Computed values

clean Ru(0001), surface Ru atom (bonded to 9 Ru, and to C and Co of the adsorbate; level with the adsorbate-free surface's top heavy atom; one of 2 alike) beside reacted CoCp(CO)2 (split into C6H5CoO (on Ru) and CO (on Ru)), at a coverage of 0.99/nm² by r²SCAN+rVV10 (remark: other products may be lower) → shortest Ru–Ru bond length 2.59 Å, upper end of the Ru–Ru bond-length range 2.78 Å, distance from surface Ru to the bonded C atom of the adsorbate 2.14 Å, distance from surface Ru to the bonded Co atom of the adsorbate 2.60 Å
non-crystalline In–Ga–Zn oxide with [In]:[Ga]:[Zn] = 1:1:2, O atom (neighbours Ga at 1.89 Å (which has 3 O), Zn at 1.98 Å (4 O), Zn at 2.07 Å (4 O), In at 2.27 Å (6 O); 2.43 Å from the defect) at an O vacancy (charge 0; the missing O was bonded to 2 Ga and 1 Zn; nearest metals Ga at 1.4 Å, Ga at 1.4 Å, Zn at 2.1 Å, In at 3.1 Å and Zn at 3.2 Å) by LAK with a full core hole on r²SCAN geometries (remark: such values missed their lab check; a learned potential made the glass) → E_onset(with defect) − E_onset(without defect) for the same atom's O K-edge absorption 0.46 eV, O K-edge NEXAFS centroid shift referenced to the same atom without the defect -0.37 eV
gas-phase dissociative ionization e⁻ + SiHEt → SiH⁺ + C2H5 + 2 e⁻ by ωB97M-V//ωB97X-D3(BJ) (remark: not checked against measurements) → minimum energy thermochemically required for the reaction at 0 K 10.73 eV
reaction Ni(iPr-dad)2(g) + 2 SiH4(g) → NiSi2(s) + 8/3 CH3C(CH2)NH2(g) + 4/3 CH2CNH(g) + 8/3 C2H4(g) + 10/3 H2(g), iPr-dad: 1,4-diisopropyl-1,4-diazabutadiene by optB88-vdW//rev-vdW-DF2 (remark: this method missed its lab check, putting depositions too far uphill) → ZPE-uncorrected reaction energy (electronic energies only) 3.87 eV, free energy of reaction, ΔG_r, at 200 °C and a partial pressure of 1 bar for each gas -2.03 eV, free energy of reaction, ΔG_r, at 300 °C and a partial pressure of 1 bar for each gas -3.16 eV, free energy of reaction, ΔG_r, at 400 °C and a partial pressure of 1 bar for each gas -4.29 eV
non-crystalline In–Ga–Zn oxide with [In]:[Ga]:[Zn] = 1:3:6, O atom (bonded to 2 In, 1 Ga and 1 Zn; 2.57 Å from the defect) at an O vacancy holding one H (charge +1; as H on metal; the missing O was bonded to 2 In, 1 Ga and 1 Zn; nearest metals In at 1.8 Å, Zn at 2.2 Å, Ga at 2.2 Å, In at 2.5 Å and Zn at 3.4 Å) by LAK on r²SCAN geometries (remark: such values missed their lab check; a learned potential made the glass; includes a lasting rearrangement of the glass) → electric quadrupole coupling constant C_Q of the O-17 nucleus -2.75 MHz
wurtzite Al0.67Sc0.33N alloyed with Ga at 16.7% of the cation sites, (0001) film, biaxial strain ε = 0%, one Al24Sc16Ga8N48 quasirandom cell, no domain walls by LDA (remark: the same calculation in r2SCAN+rVV10 missed its lab check) → substrate-clamped piezoelectric constant d33,f in the out-of-plane direction 12.97 pm/V
a-ZrO2 on a-Al2O3, Al atom (bonded to 1 H at 1.71 Å and 5 O at 1.82 to 1.92 Å; bonded to the added H; 0.1 Å into the amorphous Al2O3 from the interface) at interstitial H (charge -1; 0.3 Å into the amorphous ZrO2 from the interface) in a stack by HSE06 (remark: one small model of the interface) → ground-state IAO charge of Al 1.06 e
4H-SiC (space group P63mc, hexagonal), Be_C, at the 2a Wyckoff position with 4 Si nearest neighbours, average distance 1.89 Å by HSE06 → zero-phonon line energy E_ZPL for capture of a hole by the defect with charge -1 1.67 eV, d_FC (hole capture, initial charge state -1) 0.40 eV, ⟨ħω⟩ (h⁺ capture, initial q = -1) 83 meV, lower bound on the Huang–Rhys factor S for hole capture in charge state -1 4.8, classical hole capture barrier from the configuration coordinate diagram (initial charge -1) 1.01 eV, emission maximum assuming radiative hole capture by a center of charge -1 1.27 eV
H2S adsorbate on bixbyite Y2O3(111) bearing 9.3 F per nm² from fluorination, molecular adsorption, coverage 0.52 nm⁻² by r²SCAN+rVV10 (remark: not checked against measurements; one of several forms of this termination; at best metastable, as a reacted form is lower in r2SCAN+rVV10) → adsorption energy, negative when adsorption is favourable -0.54 eV
(111)-oriented Si surface (space group Fd-3m, cubic), slab thickness 28.3 Å, 1×1 surface unit cell, geometry optimized, interplanar distance at the cut 2.36 Å, uppermost Si atom by r2SCAN → atomic displacement along the outward surface normal from the bulk-truncated position -0.08 Å, lateral displacement relative to the bulk-terminated position 0.00 Å, Bader charge -0.09 e, nearest-neighbor Si-Si distance 2.326 Å, atomic magnetic moment 0.26 Bohr magnetons
2×1-reconstructed Si0.5Ge0.5(100) surface, one F per dimer atom, etch step (*Si)SiF3 + F2(g) → *SiF + SiF4(g) (F2 breaking the last Si-Si back bond; once the site has reacted with 2 F2), Si site with initial bonds d(Si–F) = 1.56, 1.59 and 1.60 Å, d(Si–Si) = 2.34 Å, A_cell = 1.22 nm² by r²SCAN+rVV10 (remark: one random arrangement of the alloy) → Si-F distance of the newly formed bond in the product 1.61 Å
perovskite SrTiO3 with 1 Ti replaced by In and 1 O by F in a supercell of 8 formula units, minimum-energy configuration among those sampled, fully optimized, P1 symmetry, a ≤ b ≤ c in pseudocubic notation by r²SCAN+rVV10 (remark: not checked against measurements) → lattice constant a 3.925 Å, lattice parameter b 3.925 Å, c 3.943 Å, volume per formula unit 60.75 Å³, mean interoctahedral B–X–B bond angle 167.1 deg, greatest deviation of any interaxial angle from 90° 0.2 deg
interstitial H near the interface of nitrided SiO2 on 4H-SiC(11-20), 5.3 Å into the 4H-SiC from interface 2, bonded to 1 C + 1 Si at charge +1, bonded to 4 Si at charge -1 by r2SCAN (remark: one site in one model; shallow levels aren't counted; its depth differs with its charge) → most stable defect charge state at the valence-band edge of 4H-SiC 1 e, thermodynamically stable charge state with the Fermi level at the 4H-SiC CBM -1 e
amorphous oxide of In and Zn in the atomic ratio 1:3, O atom (bonded to 1 In and 3 Zn; 2.77 Å from the defect) at interstitial H (charge -1; as a hydroxyl; nearest metals Zn at 2.3 Å, Zn at 2.4 Å, In at 2.7 Å, Zn at 2.7 Å and Zn at 2.8 Å) by LAK on r²SCAN geometries (remark: such values missed their lab check; a learned potential made the glass; it may ionize in a larger cell; metals trap two of the electrons, and in HSE06 such forms are almost never as stable as charge +1) → electric quadrupole coupling constant C_Q of the O-17 nucleus 3.04 MHz
intermediate species in Ge–O bond rupture via Cl⁻ attack on Ge(OH)3-OGe(OH)3 (a molecular model of GeO2) in aqueous medium, 3 further explicit waters, etchant at 1 mol/L, associative path; at this point: adduct by ωB97M-V/SMD//B3LYP-D4 → Ge-O Wiberg bond order (bond to the leaving group) 0.61, intrinsic atomic orbital partial charge on the central germanium atom 1.64 e, IAO charge on the leaving O -0.94 e, Ge-Cl Wiberg bond order (new bond) 0.44
silanol-terminated alpha-cristobalite SiO2 (101) surface, 4.9 OH nm⁻², all single silanols, etch step (*NH)2(*O)SiF + HF(g) → (*NH)(*O)SiF2···*NH2 (HF adding across the Si-N back bond; NH in place of two of the site's O neighbours), simulation cell with a 1.63 nm² cross-section parallel to the surface by r²SCAN+rVV10 → transition-state Bader charge of the reacting Si atom 3.30 e, transition-state Bader charge of the reacting N atom -1.87 e, transition-state Bader charge of the reacting F atom -0.79 e, transition-state Bader charge of the reacting H atom 0.60 e